r2SCAN+rVV10 predicts that the etch step (*O)SiF3 + NH3(g) → *OH + SiF3(NH2)(g) (NH3 breaking the last Si-O back bond; once the site has reacted with 1 HF) on α-quartz SiO2(0001) surface with 9.7 geminal OH groups per nm² (lateral cell size: 1.44 nm²) (remark: this method missed its lab check on barriers; a higher saddle may lie on the way) has an energy barrier from the adsorbed reactants to the transition state of 1.44 eV, a barrier height relative to the separated reactants of 0.64 eV and an activation barrier in the backward direction from an intermediate of 0.63 eV.

r2SCAN+rVV10 gives the reaction GaCH3(g) + H* → GaH(CH3)* (insertion in a surface bond) at a surface Si atom on H/Si(110) (computational cell spanning 1.25 nm^2) (remark: not checked against measurements) an Ea (from the adsorbed state) of 0.43 eV, an ETS relative to the separated reactants of 0.10 eV, an activation energy of the backward reaction of 1.45 eV and an effective barrier (largest climb from any state to a later one along the reaction path) of 0.43 eV.